Computed values

Ba2SnSe2S2 in P21/m, electrons; HSE06 + spin-orbit coupling; (S²σ/τ)_max at T = 300 K 4.7 ×10¹⁰ W/(m K² s); (S²σ/τ)_max at T = 600 K 16 ×10¹⁰ W/(m K² s); (S²σ/τ)_max at T = 900 K 27 ×10¹⁰ W/(m K² s)
Ag2MgSiTe4 in I-42m, electrons; HSE06 + spin-orbit coupling; peak thermoelectric power factor per relaxation time at 300 K for a thermopower magnitude of 100 μV/K or more 4.6 ×10¹⁰ W/(m K² s)